DFT results

We ran DD-RSH-CAM on LiAsO2 [P4/nmm] and found that its computed band gap is 1.9 eV. When post-aragonite CaCO3 [Pmmn] (at 6 GPa) is calculated with AM05 (remark: doubtful), the mean electron effective mass is 1.81 electron masses. When CaSb₂O₄ [I4/mmm] (at the lattice parameters of CaIn₂O₄) is calculated with DFT-r2SCAN, the computed band gap is 1.8 eV. When titanium zirconium oxide (TiZrO₄) [C2/m] is calculated with DFT-r2SCAN (remark: doubtful), the mean electron effective mass is 3.56 electron masses. When PbLaBiZrO₆ [R3] is calculated with vdW-DF-cx (remark: doubtful: it includes the strain energy of another functional's geometry), the formation energy is -2.5 eV per atom. When Y2Ru3Au [R-3m] is calculated with DFT-PBEsol, the formation energy is -0.3 eV per atom. When IrCu₂Al₄ intermetallic [Cmmm] (at 6 GPa) is calculated with DFT-r2SCAN, the lattice constant a is 6.009 Å, the lattice constant b is 8.004 Å, the lattice constant c is 4.019 Å, the density is 7.340 g/cm³, the mean distance to the nearest neighbour is 2.497 Å and the shortest distance from Cu to its first shell of neighbours is 2.492 Å. When La₂GeI₂ [R3̄m] (at 4 GPa) is calculated with DFT-HSE06, the computed band gap is 0.5 eV. We ran HSE06+D3 on Hf2TiSSe5 [P3m1] (+1.5% biaxial strain in the (0001) plane, other dimensions held) and found that its mean distance to the nearest neighbour is 2.607 Å, its shortest distance from Se to its first shell of neighbours is 2.582 Å and its longest distance from Se to its first shell of neighbours is 2.667 Å. When Ru9Pt [P-6m2] is calculated with GFN1-xTB (tight binding), the bulk modulus is 188 GPa. When La₂Pt₄InSn₃ intermetallic [P4̄m2] is calculated with DFT-PBEsol, the volume is 22 Å³ per atom. We ran DFT-HSE06 on Bi₂GeN₂O₂ [P3̄m1] and found that its computed smallest direct gap is 1.995 eV, its hole mass (harmonic mean over directions) is 0.996 m_e and its median energy of the optical transitions is 5.394 eV.